Simulation summary

## CmZr<sub>2</sub>F<sub>12</sub> [C2/m, #12]
DFT (r2SCAN) results
Fermi-level density of states projected onto Cm 6d orbitals (eV⁻¹ per Cm atom): 0.012
Fermi-level density of states projected onto Cm 5f orbitals (eV⁻¹ per Cm atom): 2.60
Zr-4d N(E<sub>F</sub>) per eV per Zr atom: 0.012
F-2p N(E<sub>F</sub>) per eV per F atom: 0.21

## La5FeAu2 [Pbam]
DFT (r2SCAN) results
magnitude of the spin contribution to the iron magnetic moment in the presence of SOC: 0.85 Bohr magnetons

## RaCaAs<sub>2</sub> [P-6m2, #187]
r2SCAN+rVV10 results
zz component of the Ra electric-field-gradient tensor in its principal axis system: -17.9 ×10²¹ V/m²
(V<sub>xx</sub> − V<sub>yy</sub>)/V<sub>zz</sub> at the Ra site: 0.00
zz component of the Ca electric-field-gradient tensor in its principal axis system: -0.60 ×10²¹ V/m²
(V<sub>xx</sub> − V<sub>yy</sub>)/V<sub>zz</sub> at the Ca site: 0.00
abs(C<sub>Q</sub>) for Ca: 0.597 MHz
highest nuclear quadrupole resonance frequency of calcium: 0.128 MHz

## Rb<sub>5</sub>GdO<sub>4</sub> [Pmmn, #59]
r2SCAN+rVV10 results
ΔH<sub>f</sub>: -1.82 eV per atom

## Zr₃AgN (zirconium silver nitride) [Pm-3m]
DFT (r2SCAN) results
nearest-neighbour bond length d(Zr–N): 2.23 Å
nearest-neighbour bond length d(Zr–Ag): 3.16 Å

## Ba<sub>2</sub>Fe<sub>2</sub>O<sub>5</sub> [Imma, #74]
r2SCAN+U results
average partial charge on barium by Bader partitioning: 1.55 e
average partial charge on iron by Bader partitioning: 1.78 e
average partial charge on oxygen by Bader partitioning: -1.33 e

## Sc<sub>2</sub>NiZn [P4/mmm, #123]
DFT (r2SCAN) results
average partial charge on scandium by Bader partitioning: 1.47 e
average partial charge on nickel by Bader partitioning: -1.68 e
average partial charge on zinc by Bader partitioning: -1.26 e

## Rb<sub>3</sub>Pu<sub>3</sub>SnTe<sub>8</sub> [R-3m, #166]
r2SCAN+rVV10 results
nearest-neighbour bond length d(Sn–Te): 3.04 Å
nearest-neighbour bond length d(Pu–Te): 3.12 Å
nearest-neighbour bond length d(Rb–Te): 3.62 Å

## Ba<sub>4</sub>YPt<sub>3</sub>O<sub>12</sub> [C2/m, #12]
DFT (r2SCAN) results
nearest-neighbour bond length d(Pt–O): 1.97 Å
nearest-neighbour bond length d(Y–O): 2.20 Å
nearest-neighbour bond length d(Ba–O): 2.75 Å

## Cr<sub>2</sub>Ni<sub>5</sub>Rh [Immm, #71]
DFT (r2SCAN) results
DOS at the Fermi level: 1.19 per eV per atom

## Mg<sub>2</sub>Pt<sub>2</sub>Ga [C2/c, #15]
DFT (r2SCAN) results
zz component of the Mg electric-field-gradient tensor in its principal axis system: 1.41 ×10²¹ V/m²
(V<sub>xx</sub> − V<sub>yy</sub>)/V<sub>zz</sub> at the Mg site: 0.79
abs(C<sub>Q</sub>) for Mg: 6.76 MHz
highest nuclear quadrupole resonance frequency of magnesium: 1.85 MHz
zz component of the Ga electric-field-gradient tensor in its principal axis system: -10.5 ×10²¹ V/m²
(V<sub>xx</sub> − V<sub>yy</sub>)/V<sub>zz</sub> at the Ga site: 0.28

## AgIBr<sub>4</sub> [C2/c, #15]
DFT (r2SCAN) results
r2SCAN E<sub>g</sub> w/o SOC: 1.66 eV